Simulation summary

formula, symmetry, case, method, remark, result
reaction SiH3N(CH3)2* → SiH2N(CH3)2* + H* on Si-terminated TaSi2(10-12) precovered with 3.9 N(CH3)2 per nm², -, 1.53 nm² surface supercell, harmonic transition-state theory on RPBE//rev-vdW-DF2, "the layer rearranges into a higher form than its reference, and a lower one may exist; any barrier to entering the layer is left out; no saddle, as the path falls straight to the products; may be too fast, as any rise to the separated fragments isn't counted", "log10 of the reactive sticking coefficient at 300 °C, neglecting site blocking by the layer -18.2"
W-on-Hf substitution near the interface between an amorphous HfO2 overlayer and a WSe2 monolayer, -, "distance to interface 1 = 1.8 Å, in a-HfO2, O coordination number 5", HSE06+D3(BJ), one site in one model; includes a wider rearrangement of the stack; this method missed its lab check; includes rebonding, "optical charge transition level from 0 to +1 with respect to the VBM of single-layer WSe2, positive upward -0.02 eV; E_rel (q: 0 → +1, after the vertical transition) 1.44 eV; configuration coordinate displacement ΔQ for the +1/0 transition 36.0 amu^½ Å"
"Si dangling bond with one Ge, one O and one Si neighbour near the interface of HfO2/SiO2 on (001)-oriented Si0.5Ge0.5 strained to Si", -, "0.4 Å into the Si0.5Ge0.5 from interface 4, the lower (001) face of Si0.5Ge0.5 against SiO2, total charge 0, reaction: Si• + H2O → Si-OH + H", RPBE, "one path at one site in one model; the released atom ends up bonded, not free; more than one step, with one saddle converged; not checked against measurements", forward activation energy 1.22 eV; reverse energy barrier 1.33 eV
"boron-doped amorphous silica (4 B per 15 Si, Si30B8O72 supercell)", -, "reaction Si-O + NH3 → Si-NH2 + H-O of one molecule with one Si-O bond, a single typical 1.61 Å bond between the attacked Si (bound to 4 O) and the leaving O (bound to 2 Si, bond angle 148°)", PBE0-D3(BJ) on r2SCAN+rVV10 geometries, the same calculation in r2SCAN+rVV10 missed its lab check on reaction energies; the glass is a bond-switching model, E(product) − E(empty glass) − E(free molecule) 1.16 eV
Si2N2O (disilicon dinitride oxide), Cmc21, "boron–carbon defect pair (B_Si–C_N), energetically preferred configuration in each charge state", DD-r2SCAN, the supercell may bias an open shell's anisotropy; not checked against measurements, "∂E^f/∂ε_biax, (001) plane, tensile ε > 0, q = -1, EF = VBM 46 meV/%; strain sensitivity of the charged-state formation energy at the VBM, q = -1, uniaxial tensile stress along [100], signed per unit tensile strain 16 meV/%"
"uncharged 180° domain wall in an SnS-type monolayer of Ge2STe (Ge and S above, Ge and Te below)", -, "started on a row with a lower metal, two walls per 10 cells", DFT (LDA), "not checked against measurements; the wall may be at a saddle, and functionals differ widely", domain-wall energy per unit length (negative when stripes are favoured) 56.77 meV/Å; wDW from the steepest inter-row gradient 4.6 Å; maximum polar displacement within a domain as a fraction of the single-domain value 0.98
AlI3_ads + CuCl_ads → AlClI3_ads + Cu_ads on mixed Al/Cu-terminated η2-CuAl(001) (b < c < a), -, -, optB88-vdW//rev-vdW-DF2, "the same calculation in rev-vdW-DF2 missed its lab check; the barrier may be too low, as DFT didn't follow the whole path", E_act vs. separately adsorbed reactants 0.35 eV
cluster of 3 Sb atoms on Co(0001), -, "most stable configuration found, no reaction with the surface", RPBE, "the same calculation in r2SCAN+rVV10 missed its lab check; a larger cell may hold a lower, longer shape", "per-atom dissociation energy of the supported cluster into isolated adatoms 0.12 eV; adatom detachment energy (one atom, final state an isolated adatom) 0.14 eV; cluster binding energy per atom with respect to atoms in vacuum (> 0 if bound) 3.38 eV"